Computed values

We ran ωB97M-V//r²SCAN+rVV10 on Hf(NMe2)4 on bare InAs(110) (not dissociated, surface concentration 0.64E14 cm-2) (remark: the same calculation in r2SCAN+rVV10 missed its lab check) and found that its binding energy to the surface (negative if bound) is -2.11 eV. When adsorbed H₂O on Me-amd-precovered (2.5 nm⁻²) Ir(111) (1.61 nm² cell, Me-amd: N,N'-dimethylacetamidinate) is calculated with optB88-vdW//rev-vdW-DF2 (remark: the same calculation in rev-vdW-DF2 missed its lab check on clean surfaces), the ΔE_ads (negative for stable adsorption) is -0.62 eV. We ran rev-vdW-DF2//r²SCAN+rVV10 on pyridine adsorbed on GaN(0001), with three Cl for every four top Ga atoms (not dissociated, surface concentration 0.95E14 cm-2) (remark: not checked against measurements; the slab has an unscreened polarization field) and found that its binding energy to the surface (negative if bound) is -0.35 eV. We ran RPBE-D3//r²SCAN+rVV10 on SiHMe3 adsorbed on amorphous Al2O3 with 7.2 F per nm² (coverage 0.90 per nm², intact) (remark: not checked against measurements; one small patch, and a learned potential made the glass; the surface is metastable, as it has a lower form) and found that its binding energy to the surface (negative if bound) is -0.88 eV. We ran rev-vdW-DF2 on adsorbed WBr₅ on tetragonal WSi₂(112) (Si termination, 5.6 I/nm² preadsorbed) (supercell area of 1.24 nm²) (remark: this method missed its lab check on clean surfaces; the surface itself rearranges; the layer has a lower arrangement that the search missed; may include a further rebuilding of the surface) and found that its ΔE_ads (negative for stable adsorption) is -0.60 eV. When MoH2(EtCp)2 adsorbed on Mo(110) precovered with 9.1 H per nm² (supercell area of 1.75 nm²) is calculated with RPBE//rev-vdW-DF2 (remark: the same calculation in rev-vdW-DF2 missed its lab check on clean surfaces; an adsorbate's ring lies on the surface, and has nearly left its metal), the ΔE_ads (negative for stable adsorption) is -1.70 eV. When O₂ on clean monoclinic ZrO₂(001) (not dissociated, surface concentration 0.93E14 cm-2) is calculated with HSE06-D3//r²SCAN+rVV10 (remark: not checked against measurements; the surface is metastable, as it has a lower form), the binding energy to the surface (negative if bound) is -0.17 eV. We ran rev-vdW-DF2 on Al(C₂H₅)₃ adsorbed on Al-terminated θ-CuAl₂(001) precovered with 2.2 hfac per nm² (1.83 nm² cell, hfac: hexafluoroacetylacetonate) (remark: this method missed its lab check on clean surfaces; the layer rearranges into a lower form than its reference; the search may have missed a lower arrangement of the layer) and found that its ΔE_ads (negative for stable adsorption) is -0.70 eV. When Si₂Cl₆_ad on the CoSi(100) facet terminated by both Co and Si and already bearing CO at a surface density of 3.4 nm⁻² (supercell area of 1.17 nm²) is calculated with r²SCAN+rVV10//rev-vdW-DF2 (remark: the same calculation in rev-vdW-DF2 missed its lab check on clean surfaces; the slab's lower magnetic state isn't used), the ΔE_ads (negative for stable adsorption) is -1.17 eV. When atomic N adsorbed on bare tetragonal SrTiO3(001), SrO-ended (surface coverage 0.83 /nm²) is calculated with HSE06-D3//r²SCAN+rVV10 (remark: not checked against measurements; the real surface's reconstruction is left out; a bond of the surface opens), the binding energy to the surface (negative if bound) is -2.32 eV and the E(adsorbate/surface) − E(surface) − ½E(N₂) is 2.59 eV. When XeF₂ adsorbed on a bare MgO(100) slab (not dissociated, surface concentration 0.71E14 cm-2) is calculated with rev-vdW-DF2//r²SCAN+rVV10 (remark: not checked against measurements; at best metastable, as a reacted form is lower in r2SCAN+rVV10), the binding energy to the surface (negative if bound) is -0.44 eV. We ran HSE06-D3//r²SCAN+rVV10 on MeOH adsorbed on amorphous Ta2O5 with 4.7 OH per nm² (not dissociated, surface concentration 0.79E14 cm-2) (remark: not checked against measurements; one small patch, and a learned potential made the glass; the surface is metastable, as it has a lower form) and found that its binding energy to the surface (negative if bound) is -0.99 eV. When HN(CH₃)₂ on a NiSi(010) surface terminated by both Ni and Si atoms (indexed with b < a < c) is calculated with r²SCAN+rVV10//rev-vdW-DF2 (remark: the same calculation in rev-vdW-DF2 missed its lab check), the ΔE_ads (negative for stable adsorption) is -1.68 eV and the formation energy relative to CH₄(g), NH₃(g) and H₂(g) is 0.44 eV. We ran optB88-vdW//rev-vdW-DF2 on Ni(EtCp)2 adsorbed on Al/Ni-terminated NiAl(110) precovered with 7.3 CH3 per nm² (1.64 nm² cell) (remark: the same calculation in rev-vdW-DF2 missed its lab check on clean surfaces) and found that its ΔE_ads (negative for stable adsorption) is -0.96 eV and its adsorption energy penalty vs. the clean surface (positive = weaker binding) is 0.18 eV. When dimethylamine on a pristine TaC(100) surface (not dissociated, surface concentration 0.78E14 cm-2) is calculated with rev-vdW-DF2 (remark: the same calculation in r2SCAN+rVV10 missed its lab check), the binding energy to the surface (negative if bound) is -1.30 eV. When (CH₃)₃CNH₂ adsorbed on CO-precovered Ru(0001) with 7.9 CO per nm² (supercell area of 1.02 nm²) is calculated with rev-vdW-DF2 (remark: this method missed its lab check on clean surfaces), the ΔE_ads (negative for stable adsorption) is -2.01 eV and the adsorption energy penalty vs. the clean surface (positive = weaker binding) is -0.57 eV. When CH₃OH on acac-precovered Rh(111) (1.3 acac/nm²) (1.57 nm² cell, acac: acetylacetonate) is calculated with r²SCAN+rVV10//rev-vdW-DF2 (remark: the same calculation in rev-vdW-DF2 missed its lab check on clean surfaces; the slab's lower magnetic state isn't used), the ΔE_ads (negative for stable adsorption) is -1.01 eV. When pyridine adsorbed on AlN(10-10), with one NH2 on each top Al and one H on each top N (coverage 1.08 per nm², intact) is calculated with HSE06-D3//r²SCAN+rVV10 (remark: not checked against measurements), the binding energy to the surface (negative if bound) is -0.51 eV. We ran optB88-vdW//rev-vdW-DF2 on H2 adsorbed on Si-terminated IrSi(011) (axes b < a < c) precovered with 7.6 Si per nm² (1.57 nm² cell) (remark: the same calculation in rev-vdW-DF2 missed its lab check on clean surfaces) and found that its ΔE_ads (negative for stable adsorption) is -0.09 eV and its adsorption energy penalty vs. the clean surface (positive = weaker binding) is -0.03 eV. When SiMe4 adsorbed on bare GaAs(110) (not dissociated, surface concentration 0.74E14 cm-2) is calculated with rev-vdW-DF2//r²SCAN+rVV10 (remark: the same calculation in r2SCAN+rVV10 missed its lab check), the binding energy to the surface (negative if bound) is -0.39 eV. When Al(CH3O)I2 adsorbed on Al-terminated D023-ZrAl3(110) is calculated with r²SCAN+rVV10//rev-vdW-DF2 (remark: the same calculation in rev-vdW-DF2 missed its lab check), the ΔE_ads (negative for stable adsorption) is -3.20 eV and the formation energy E_f with respect to solid aluminum and gaseous CH₄, H₂O, HI and H₂ is -4.61 eV. We ran HSE06-D3//r²SCAN+rVV10 on MoO₂Cl₂ adsorbed on fluorinated bixbyite In₂O₃(111) with 10.1 F per nm² (not dissociated, surface concentration 0.56E14 cm-2) (remark: not checked against measurements; one of several forms of this termination; at best metastable, as a reacted form is lower in r2SCAN+rVV10) and found that its binding energy to the surface (negative if bound) is -1.53 eV. When O₂ adsorbate on Cl-modified α-cristobalite SiO₂(101) (Cl: 4.9 nm⁻²) (not dissociated, surface concentration 0.61E14 cm-2) is calculated with ωB97M-V//r²SCAN+rVV10 (remark: not checked against measurements), the binding energy to the surface (negative if bound) is -0.14 eV. When Si2H6 adsorbed on Si-terminated NiSi2(111) precovered with 15.6 Si per nm² (1.15 nm² cell) is calculated with optB88-vdW//rev-vdW-DF2 (remark: the same calculation in rev-vdW-DF2 missed its lab check on clean surfaces), the ΔE_ads (negative for stable adsorption) is -0.39 eV and the adsorption energy penalty vs. the clean surface (positive = weaker binding) is 0.05 eV. We ran HSE06-D3//r²SCAN+rVV10 on CO on the bare dimer-reconstructed (100) surface of diamond, (2×1) with symmetric dimers (not dissociated, surface concentration 0.99E14 cm-2) (remark: the same calculation in r2SCAN+rVV10 missed its lab check) and found that its binding energy to the surface (negative if bound) is -1.54 eV. When CH₃I adsorbate on Ni₂Al₃(10-11), Al-terminated is calculated with r²SCAN+rVV10//rev-vdW-DF2 (remark: the same calculation in rev-vdW-DF2 missed its lab check), the ΔE_ads (negative for stable adsorption) is -0.65 eV and the formation energy relative to CH₄(g), HI(g) and H₂(g) is 0.08 eV. When SiH₄ on CO-precovered (5.7 nm⁻²) Ni-terminated δ-Ni₂Si(100), b<a<c (supercell area of 1.05 nm²) is calculated with RPBE//rev-vdW-DF2 (remark: the same calculation in rev-vdW-DF2 missed its lab check on clean surfaces; the layer rearranges into a higher form than its reference, and a lower one may exist; it may split as it lands), the ΔE_ads (negative for stable adsorption) is -0.61 eV and the adsorption energy penalty vs. the clean surface (positive = weaker binding) is 0.49 eV. When the CoCl₂/CoAl(110) adsorption system (Al/Co-terminated, precovered with 17.6 Co atoms nm⁻²) (supercell area of 0.91 nm²) is calculated with optB88-vdW//rev-vdW-DF2 (remark: the same calculation in rev-vdW-DF2 missed its lab check on clean surfaces; it may split as it lands), the ΔE_ads (negative for stable adsorption) is -3.82 eV. When WCl₅ on aminated monoclinic HfO₂(001) bearing 3.8 nm⁻² bridging NH₂ and 3.8 nm⁻² bridging OH (not dissociated, surface concentration 0.95E14 cm-2) is calculated with HSE06-D3//r²SCAN+rVV10 (remark: not checked against measurements; partly dissociated, with a bond stretched by over 18%; the surface is metastable, as it has a lower form), the binding energy to the surface (negative if bound) is -2.34 eV. We ran HSE06-D3//r²SCAN+rVV10 on HNMe2 adsorbed on 4H-SiC(000-1), with one H on each top C atom (not dissociated, surface concentration 1.02E14 cm-2) (remark: not checked against measurements) and found that its binding energy to the surface (negative if bound) is -0.36 eV. When adsorbed MoF₆ on tetragonal MoSi₂(112) (Si termination, 7.3 H/nm² preadsorbed) (supercell area of 1.24 nm²) is calculated with RPBE//rev-vdW-DF2 (remark: the same calculation in rev-vdW-DF2 missed its lab check on clean surfaces; the layer rearranges into a higher form than its reference, and a lower one may exist; a ligand has nearly left the adsorbed molecule), the ΔE_ads (negative for stable adsorption) is -1.31 eV and the adsorption energy penalty vs. the clean surface (positive = weaker binding) is 0.61 eV. We ran RPBE-D3//r²SCAN+rVV10 on ZrCl₄ adsorbed on a bare NiO(100) slab (not dissociated, surface concentration 0.73E14 cm-2) (remark: not checked against measurements; no Hubbard U) and found that its binding energy to the surface (negative if bound) is -2.34 eV.